| formula | symmetry | system | functional | remark | result |
|---|---|---|---|---|---|
| FeIr2Co | Pmmn | +2% biaxial strain in the (001) plane | r²SCAN | doubtful | volume 13.2 Å³/atom |
| CdSr2MnO5 | Immm | - | LDA | not the ground state | largest spin moment on one atom 2.498 μB |
| Cs4Ca2Cl4IBr3 | Amm2 | -0.5% uniaxial strain along [010] | GGA-PBEsol | doubtful | hole mass (harmonic mean over directions) 1.600 m_e |
| CdCoSe2 | P-4m2 | - | r2SCAN-L | not the ground state | largest spin moment on one atom 2.399 μB |
| GdRhGa | P-62m | - | PET-OMat-S (machine-learned potential) | - | volume 19.6 Å³/atom |
| Nb3Ir2 | P4/mmm | - | PET-OMAD-S (machine-learned potential) | - | bulk modulus 221 GPa |
| PbCd3Te4 | R3m | - | PET-OMAD-S (machine-learned potential) | - | volume 36.9 Å³/atom |
| Fe2ZnAl | I4/mmm | spins alternating (110) planes | LDA | doubtful: it includes the strain energy of another functional's geometry | energy relative to the ferromagnetic start 93.91 meV per Fe atom |